| formula | symmetry | system | theory | remark | result | experiment |
|---|---|---|---|---|---|---|
| MgIr8 | I4/mmm | - | SevenNet-0 (machine-learned potential) | - | elastic constant C44 88.17 GPa; Poisson's ratio (Hill average) 0.350; longitudinal speed of sound in a polycrystal 4.018 km/s; transverse speed of sound in a polycrystal 1.927 km/s; elastic Debye temperature 262.4 K | - |
| Nb6MoRu | I4/mmm | point defect Ir_Ru, site fraction 1/4 | SevenNet-0 (machine-learned potential) | - | substitution energy -0.53 eV | - |
| Ag2CuSbS4 | I-42m | point defect I_S, site fraction 1/16 | DFT-HSE06 | - | density of states within about 0.4 eV of the Fermi level 0.152 states/eV per atom | - |
| Sr2RhNi3Sb4 | P-4m2 | neutral point defect V_Ni (4-fold site), pure-element reservoirs, 30-atom supercell | DFT-HSE06 | doubtful: it includes the strain energy of another functional's geometry | formation energy 0.48 eV | - |
| YCu4As2 | P42/mnm | - | rMS-RPBEl | - | density of states within about 0.4 eV of the Fermi level 0.266 states/eV per atom | - |
| Mo12Ir2PtAl | Pmm2 | - | DFT-r2SCAN | - | density of states within about 0.4 eV of the Fermi level 0.852 states/eV per atom | - |
| Fe2Co2Al | R-3m | - | EAM (force field) | - | elastic constant C44 59.17 GPa; Poisson's ratio (Hill average) 0.307; longitudinal speed of sound in a polycrystal 5.851 km/s; transverse speed of sound in a polycrystal 3.090 km/s; elastic Debye temperature 448.3 K | - |
| Cu2InSn (001) surface | Pmmn | film 14.3 angstroms in thickness | HSE12s | - | density of states within about 0.2 eV of the Fermi level 0.311 states/eV per atom | - |
| MgZr6Sn | P-6m2 | point defect Ta_Zr (site 1 of 2), site fraction 1/18 | vdW-DF-C09 | - | density of states within about 0.4 eV of the Fermi level 0.889 states/eV per atom | - |
| Hf3Zr2C5 | I4/mmm | - | DFT-PBEsol | - | density of states within about 0.2 eV of the Fermi level 0.141 states/eV per atom; shear modulus (Hill average) 182.1 GPa; Young's modulus (Hill average) 437.5 GPa; elastic constant C11 479.2 GPa; elastic constant C12 146.5 GPa; elastic constant C13 105.5 GPa | - |
| CaCu2Ge | P63/mmc | (10-10) surface, 10.7 Å film | DFT-r2SCAN | doubtful | density of states within about 0.2 eV of the Fermi level 0.451 states/eV per atom | - |
| ZnTe (010) surface | Pmmn | film 13.2 angstroms in thickness | DFT-PBEsol | - | calculated band gap 1.55 eV | bulk ZnTe (F-43m): band gap = 2.3 eV (300 K) |